DFT results

HSE06 run on SrGa2Si2O8 (space group C2/c), Ga on Sr's site finished: (-1/+1) CTL above the VBM = 3.22 eV, (-1/+1) CTL below the CBM = 2.64 eV
r²SCAN with HSE06 band edges run on BaCl2·H2O (space group Pnma), native chlorine interstitial finished: (-1/+1) CTL above the VBM = 1.89 eV, (-1/+1) CTL below the CBM = 4.72 eV
r²SCAN+rVV10 with HSE06 band edges run on cinnabar (mercury sulfide) (space group P3221), fluorine dopant on a sulfur site finished: (-1/+1) CTL above the VBM = 1.35 eV, (-1/+1) CTL below the CBM = 0.86 eV
HSE06 run on BaPd(SO4)2 (space group C2/m), vacancy on the palladium sublattice (remark: further charges may be stable) finished: (-2/-1) CTL above the VBM = 1.83 eV, (-2/-1) CTL below the CBM = 1.49 eV
HSE06 run on β-zinc pyrophosphate, nitrogen dopant on an oxygen site, site 2c at 0 0 0.5 finished: (0/+1) CTL above the VBM = 0.10 eV, (0/+1) CTL below the CBM = 5.83 eV, (-1/0) CTL above the VBM = 1.67 eV, (-1/0) CTL below the CBM = 4.26 eV
r²SCAN with HSE06 band edges run on wurtz-stannite Ag2CdGeS4, vacancy on the silver sublattice finished: (0/+1) CTL above the VBM = 0.09 eV, (0/+1) CTL below the CBM = 1.67 eV, (-1/0) CTL above the VBM = 0.11 eV, (-1/0) CTL below the CBM = 1.65 eV
HSE06 run on Ba2BN2F (space group Pnma), Ba vacancy, site 4c at 0.18 0.25 0.51 finished: (-1/+1) CTL above the VBM = 0.52 eV, (-1/+1) CTL below the CBM = 3.17 eV, (-2/-1) CTL above the VBM = 0.67 eV, (-2/-1) CTL below the CBM = 3.02 eV
HSE06 run on Cu2ScGaO4 (space group P-3m1), interstitial H finished: (0/+1) CTL above the VBM = 0.77 eV, (0/+1) CTL below the CBM = 1.75 eV, (-1/0) CTL above the VBM = 2.17 eV, (-1/0) CTL below the CBM = 0.36 eV
HSE06 run on beta-Si3N4 (space group P63/m), Ge on Si's site next to Ge on Si's site (remark: Ge_Si–Ge_Si(-4) has rearranged away from the named sites; Ge_Si–Ge_Si(-4) may not be converged; some electrons of Ge_Si–Ge_Si(-4) may be the host's own) finished: (-4/-2) CTL above the VBM = 5.53 eV, (-4/-2) CTL below the CBM = 0.24 eV
DD-RSH-CAM run on yttrium oxyfluoride (space group Pnma), nickel dopant on an yttrium site finished: (0/+1) CTL above the VBM = 0.48 eV, (0/+1) CTL below the CBM = 8.03 eV, (-1/0) CTL above the VBM = 2.19 eV, (-1/0) CTL below the CBM = 6.32 eV, (-2/-1) CTL above the VBM = 7.28 eV, (-2/-1) CTL below the CBM = 1.23 eV
DD-RSH-CAM run on Be2SnGeP4 (space group I-4), vacancy on the phosphorus sublattice finished: (0/+1) CTL above the VBM = 0.67 eV, (0/+1) CTL below the CBM = 1.02 eV, (-1/0) CTL above the VBM = 1.15 eV, (-1/0) CTL below the CBM = 0.54 eV
r²SCAN with HSE06 band edges run on SrB2S4 (space group P21/c), sulfur-on-boron antisite, site 4e at 0.27 0.73 0.82 (remark: further charges may be stable) finished: (+2/+3) CTL above the VBM = 0.29 eV, (+2/+3) CTL below the CBM = 3.54 eV, (+1/+2) CTL above the VBM = 0.58 eV, (+1/+2) CTL below the CBM = 3.25 eV, (-1/0) CTL above the VBM = 1.50 eV, (-1/0) CTL below the CBM = 2.33 eV
HSE06 run on bixbyite yttrium oxide, nitrogen dopant on an oxygen site complexed with an interstitial hydrogen atom (remark: the host may rearrange around N_O–H_i(+5); N_O–H_i(+5) may not be converged) finished: (+4/+5) CTL above the VBM = 0.90 eV, (+4/+5) CTL below the CBM = 4.76 eV
r²SCAN with HSE06 band edges run on InSiP3 (space group Pnma), carbon dopant on a phosphorus site, site 4c at 0.13 0.25 0.1 finished: (-1/0) CTL above the VBM = 0.02 eV, (-1/0) CTL below the CBM = 0.49 eV
r²SCAN with HSE06 band edges run on strontium peroxide (space group C2/c), fluorine dopant on an oxygen site finished: (0/+1) CTL above the VBM = 1.08 eV, (0/+1) CTL below the CBM = 4.09 eV, (-1/0) CTL above the VBM = 1.73 eV, (-1/0) CTL below the CBM = 3.45 eV
HSE06 run on Cu2HgSiTe3Se (space group Cm), vacancy on the tellurium sublattice, site 2a at 0.64 0 0.21 finished: (-1/0) CTL above the VBM = 0.58 eV, (-1/0) CTL below the CBM = 0.13 eV